Simulation summary

At the PBE0 level, CsO8W2Y in P-3m1 shows an atomic volume of 22.0 A^3/atom.

At the r2SCAN level, ordered Ba0.5Sr0.5NiSi in Imma shows an E_form of -0.52 eV per atom.

According to r2SCAN, Al3As2CuSe2 in P-4m2 has a ρ_calc of 4.221 g/cm^3, a mean nearest-neighbour (NN) spacing of 2.431 Å, an a of 3.973 Å, a c of 11.27 Å and a mean Al-site bond distance (CN = 4) of 2.442 Å.

At the vdW-DF-cx level, CGeSi in C2/m shows a density of states N(E) averaged over approximately EF ± 0.2 eV of 0.062 states/eV per atom.